{"compound": "baddeleyite-type HfO2", "system": "Nb substituting for Hf, spin magnetic moments of 0 and 1 μB in charge states +1 and 0, respectively", "method": "r²SCAN", "remark": "such barriers missed their lab check, and real ones can be far lower", "Marcus barrier for conduction-band electron capture by the +1 charge state [eV]": 0.11}
{"compound": "α-quartz SiO2", "system": "Au substituting for Si, spin magnetic moments of 2 and 1 μB in charge states +1 and 0, respectively", "method": "HISS", "remark": "such barriers missed their lab check, and real ones can be far lower", "Eb (Marcus), hole capture, q = 0 [eV]": 0.00}
{"compound": "β-Si3N4", "space_group": "P63/m", "system": "Pd on Si's site, net spin 2 μB at charge -2 and 1 μB at charge -3", "method": "HSE", "remark": "other motions may carry the capture; one vibration describes it poorly; such barriers missed their lab check, and real ones can be far lower", "Marcus barrier for conduction-band electron capture by the -2 charge state [eV]": 0.06}
{"compound": "Si", "system": "substitutional In complexed with substitutional Au, spin magnetic moments of 1 and 2 μB in charge states +1 and 0, respectively", "method": "HSE", "remark": "the spin is unsure; such barriers missed their lab check, and real ones can be far lower", "Eb (Marcus), hole capture, q = 0 [eV]": 0.06}
{"compound": "GaN", "system": "Ru substituting for Ga, N↑ − N↓ equivalent to 3 μB at q = 0 and 4 μB at q = -1, higher-lying local minimum at q = 0", "method": "r²SCAN", "remark": "a lower electronic state was found; the spin is unsure; the carrier changes its orbital on the way; such barriers missed their lab check, and real ones can be far lower", "Marcus barrier for conduction-band electron capture by the 0 charge state [eV]": 0.06, "Eb (Marcus), hole capture, q = -1 [eV]": 0.76}
{"compound": "4H-SiC", "system": "N interstitial defect, N↑ − N↓ equivalent to 1 μB at q = 0 and 0 μB at q = -1, higher-lying local minimum at q = 0", "method": "DD-r²SCAN", "remark": "the carrier changes its orbital on the way; such barriers missed their lab check, and real ones can be far lower", "Marcus barrier for conduction-band electron capture by the 0 charge state [eV]": 0.00}
{"compound": "A-La2O3", "system": "O vacancy defect, O sublattice position coordinated by 4 La atoms, mean separation 2.39 Å, total spin magnetization 0 μB (charge state +2), 1 μB (charge state +1), metastable state of the +1 defect", "method": "DD-r²SCAN", "remark": "the host also self-traps holes; such barriers missed their lab check, and real ones can be far lower", "Eb (Marcus), hole capture, q = +1 [eV]": 2.02}
{"compound": "rutile TiO2", "space_group": "P42/mnm, No. 136", "system": "Ag substituting for Ti, spin magnetic moments of 0 and 1 μB in charge states +1 and 0, respectively", "method": "HISS", "remark": "the same atoms are lower as another defect; depends on the cell's size; such barriers missed their lab check, and real ones can be far lower", "Marcus barrier for conduction-band electron capture by the +1 charge state [eV]": 1.26}
{"compound": "m-ZrO2", "system": "Hg substituting for Zr, spin magnetic moments of 1 and 0 μB in charge states -1 and -2, respectively", "method": "HISS", "remark": "one charge is never the lowest (negative U); the carrier changes its orbital on the way; the host also self-traps holes; such barriers missed their lab check, and real ones can be far lower", "Eb (Marcus), hole capture, q = -2 [eV]": 0.11}
{"compound": "β-Ga2O3", "system": "Cu substituting for Ga, Ga site with 6 O ligands, mean bond length 2.00 Å, net spin moment 2 μB when the charge is 0 and 1 μB when it is -1", "method": "r²SCAN", "remark": "such barriers missed their lab check, and real ones can be far lower", "Marcus barrier for conduction-band electron capture by the 0 charge state [eV]": 0.04}
{"compound": "Ge", "system": "substitutional S, spin magnetic moments of 0 and 1 μB in charge states +2 and +1, respectively", "method": "r²SCAN", "remark": "such barriers missed their lab check, and real ones can be far lower", "Marcus barrier for conduction-band electron capture by the +2 charge state [eV]": 2.01, "height of the crossing point above the initial-state minimum in the configuration coordinate diagram, hole capture at q = +1 [eV]": 0.00, "Eb (Marcus), hole capture, q = +1 [eV]": 0.00}
{"compound": "wurtzite AlN", "space_group": "P63mc", "system": "interstitial C, net spin 0 μB at charge +2 and 1 μB at charge +1, in a metastable form at charge +2", "method": "r²SCAN", "remark": "other motions may carry the capture; the carrier changes its orbital on the way; one vibration describes it poorly; such barriers missed their lab check, and real ones can be far lower", "Marcus barrier for conduction-band electron capture by the +2 charge state [eV]": 0.87}
{"compound": "α-Al2O3", "space_group": "R-3c, No. 167", "system": "Ir interstitial defect, spin magnetic moments of 0 and 1 μB in charge states -1 and -2, respectively", "method": "HSE", "remark": "the same atoms are lower as another defect; one vibration describes it poorly; from an extrapolated curve; such barriers missed their lab check, and real ones can be far lower", "Marcus barrier for conduction-band electron capture by the -1 charge state [eV]": 0.26, "Eb (Marcus), hole capture, q = -2 [eV]": 1.90}
{"compound": "ordered Hf0.5Zr0.5O2", "space_group": "Pc, No. 7", "system": "Pt substituting for Hf, N↑ − N↓ equivalent to 0 μB at q = -2 and 1 μB at q = -3, higher-lying local minimum at q = -3", "method": "r²SCAN", "remark": "one charge is never the lowest (negative U); the host also self-traps holes; from an extrapolated curve; such barriers missed their lab check, and real ones can be far lower", "Eb (Marcus), hole capture, q = -3 [eV]": 1.51}